Simulation summary

[BEEF-vdW, on RPBE's structures] orthorhombic Ca2Rh3P3(001) surface (Immm): adsorption energy of CO by BEEF-vdW = -1.13 eV
[a hydrogen-like model (on r2SCAN's band mass)] orthorhombic MgSiAsP (I212121), Cu interstitial (Cu_i) (remark: a hydrogen-like estimate): defect's donor level by DD-RSH-CAM, below the conduction-band bottom = 0.04 eV, defect's deepest level by DD-RSH-CAM, from the nearer band edge = 0.04 eV
[r²SCAN] Zr2Cr4Si5 (Ibam), (001) surface: work function = 3.9 eV
[vdW-DF3-opt2] monoclinic TaTeS (P21/m): density = 8.27 g/cm³, energy above competing phases = 57 meV/atom, states at Fermi level = 0.48 per eV per atom